ZnCrP2O7 in P-1, triclinic by r2SCAN+U → energy separation to the next valence band of the same spin 0.55 eV
Ag2Cr3TaS8 in Pmna, orthorhombic by DFT (r2SCAN) → energy separation to the next valence band of the same spin 0.04 eV